Computed values

Calculations on AlZnSn (space group P6_3mc) with AM05 yield a cell volume per atom of 20.8 Å3/atom.

Calculations on CdBe2S2Se (space group Imm2) (uniaxially strained by +1.6% along [100]) with r2SCAN yield a cell volume per atom of 18.5 Å3/atom.